DFT results

[HSE06] SnTaO3 in C2, (100) surface, 7.7 Å film: electron affinity (EA) = 4.95 eV
[r²SCAN] (110)-oriented MgRuGa surface in I4mm, #107, film 13.5 angstroms in thickness: WF = 4.21 eV
[BLYP] ruthenium monoboride in Immm, #71: near-Fermi-level density of states (DOS, window half-width ≈ 0.4 eV) = 0.338 states/eV per atom
[PBEsol] Sr2Cu4Ga3Sn in P-4m2, #115, Pd replacing Cu (site 3 of 3), 12.5% Pd doping: near-Fermi-level density of states (DOS, window half-width ≈ 0.4 eV) = 0.463 states/eV per atom
[BEEF-vdW] Pb4S3Se in Cmmm, #65, As replacing S (site 3 of 3), site fraction 1/12: substitution energy = 1.86 eV
[r²SCAN] (001)-oriented bismuth manganese trioxide surface in Pnma, #62, film 8.1 angstroms in thickness: near-Fermi-level density of states (DOS, window half-width ≈ 0.2 eV) = 0.072 states/eV per atom, spin polarization near the Fermi level = 100 %, largest atomic spin magnetic moment = 3.422 Bohr magnetons
[PET-OMat-S (machine-learned potential)] In4NPAs2 in Pmm2, #25, Ge replacing P, site fraction 1/4: substitution energy = 1.22 eV
[PBEsol] Ti3AlN in Cmcm, #63: θ_D from elastic constants = 669.4 K
[r²SCAN] GaAlAs2 in P3m1, #156: unit-cell edge length a = 4.000 Å, c-axis lattice parameter = 19.76 Å
[PBEsol] (001)-oriented Mg2GaAl2 surface in P2/m, #10, film 13.8 angstroms in thickness: mean nearest-neighbour distance = 2.817 Å, film thickness (nucleus to nucleus) = 12.52 Å, shortest interatomic contact = 2.700 Å
[PBEsol] CrTi2ZrN4 in R3m (remark: without LO-TO splitting): top zone-centre optical mode = 601 cm-1
[PBEsol] hexagonal tungstia in P6/mmm, #191, Mn replacing W, 16.7% Mn doping: net spin magnetisation per cell = 1 Bohr magnetons, largest atomic spin magnetic moment = 0.965 Bohr magnetons